DFT results

Formula & Symmetry & Case & Functional & Remark & ¹¹⁵In isotropic hyperfine constant [MHz] & b(¹¹⁵In) (A∥ = a + 2b) [MHz] \\
\hline
bixbyite In2O3 & Ia-3 & F on O's site next to N on O's site, charge +1, spin 1/2, about C1 symmetry, nucleus: In with 5 O at 2.09 to 2.21 Å and 1 N at 2.54 Å, 2.54 Å from the atom with the most spin & r²SCAN on HSE06 geometries & the isotropic part lacks core polarization & -229 & 11.1 \\